DFT results

## low-density non-crystalline InGaZnO<sub>4</sub> (mass density 4.75 g/cm³), O vacancy (charge +1; the missing O was bonded to 3 In and 1 Ga; nearest metals In at 2.0 Å, In at 2.3 Å, In at 2.5 Å, Ga at 2.7 Å and Zn at 3.5 Å)
LAK on r2SCAN geometries results
remark: not checked against measurements; a learned potential made the glass; this form is never the stable one in HSE06
standard deviation of the full EPR spectrum due to In, Ga and H hyperfine splittings: 390.3 mT
overall ESR hyperfine broadening from In, Ga and H nuclei (standard deviation σ, single dominant nucleus excluded): 46.2 mT
effective fraction of the ~170-atom cell over which the spin is delocalised (participation ratio): 0.043